Computed values

HSE06 run on AuTaBr6 [R-3], at 4 GPa finished: calculated minimum direct band gap = 1.595 eV
SCAN run on Na2AlH5 [P4/mmm] finished: calculated minimum direct band gap = 2.682 eV
GW (G0W0 from PBE) run on NaBaTiBiO₆ [F4̄3m, No. 216], (001) biaxial strain, ε_∥ = +1%, ε_⊥ = 0 finished: calculated minimum direct band gap = 2.261 eV
HSE06 run on wurtzite-derived Mg₂PN₃, under uniaxial strain of -0.75% in the [001] direction finished: calculated minimum direct band gap = 5.839 eV, optical transition energy (median) = 11.05 eV, strain energy per atom = 0.178 meV per atom, uniaxial stress σ (positive in tension) = -1.234 GPa
HSE06+D3 run on C₄O₂S₄ [P2₁/c, No. 14] finished: calculated minimum direct band gap = 3.575 eV, hole effective mass (harmonic mean over directions) = 3.987 mₑ
r2SCAN run on Zn3CdHgSeTe4 [Pm], +3% uniaxial strain along [010], other dimensions held finished: calculated minimum direct band gap = 0.323 eV
DD-r2SCANH run on CS₂ (carbon disulfide) [P4₂/mnm, No. 136] finished: calculated minimum direct band gap = 5.783 eV
r2SCAN run on PbCdS₂ [P3m1, No. 156], at 2 GPa finished: calculated minimum direct band gap = 2.102 eV
evGW@r2SCAN run on C₁₀H₁₀Cl₂ZnN₆O₂ [P1̄, No. 2] finished: calculated minimum direct band gap = 6.366 eV
HSE06 run on Mg2Zn3Se3Te2 [R3m] finished: calculated minimum direct band gap = 1.443 eV
evGW@r2SCAN run on chalcopyrite copper gallium telluride, under uniaxial strain of +1% in the [110] direction finished: calculated minimum direct band gap = 1.123 eV; vs experimental value: unstrained CuGaTe2 (chalcopyrite, I-42d): band gap 1.2 eV (300 K)
M05-2X run on C₁₀H₆S₂ [P1̄, No. 2], at 2 GPa finished: calculated minimum direct band gap = 5.468 eV
LDA run on MgPbSSe [R3m, No. 160], +2.4% [0001] uniaxial strain, lateral dimensions fixed finished: calculated minimum direct band gap = 1.107 eV
HSE06 run on Si₂C₃ [C2/m, No. 12], +2% [100] uniaxial strain, lateral dimensions fixed finished: calculated minimum direct band gap = 2.636 eV
HSE06+D3 run on GeF₄ (germanium tetrafluoride) [C2/c, No. 15] finished: calculated minimum direct band gap = 8.344 eV
PBEsol+D3(BJ) run on C₃H₆N₆O₅ [P2₁/c, No. 14], at 6 GPa finished: calculated minimum direct band gap = 1.797 eV
PBE0-1/3 run on NaF₅ [I4₁/amd, No. 141] finished: calculated minimum direct band gap = 3.777 eV, optical transition energy (median) = 4.164 eV
GW (G0W0 from r2SCAN) run on Sn₆SSeTe₄ [Cm, No. 8] (remark: doubtful) finished: calculated minimum direct band gap = 0.275 eV
HSE06 run on CsSiH [P2₁/m, No. 11] finished: calculated minimum direct band gap = 1.609 eV
HSE06+D3(BJ) run on C2N4O4Se3 [C2/c] finished: calculated minimum direct band gap = 1.865 eV, hole effective mass (harmonic mean over directions) = 3.363 mₑ
PBEsol run on Sr₂CdPBi [P2₁/m, No. 11] (remark: doubtful: the gap is so narrow that the bands may be crossed or inverted) finished: calculated minimum direct band gap = 0.029 eV
LDA run on PbBeZn2Te4 [P3m1] finished: calculated minimum direct band gap = 0.945 eV
HSE06 run on GeSi5 [C222] finished: calculated minimum direct band gap = 1.192 eV
DSH run on C₂₂H₁₂N₂O₂S [P1̄, No. 2], at 2 GPa finished: calculated minimum direct band gap = 2.130 eV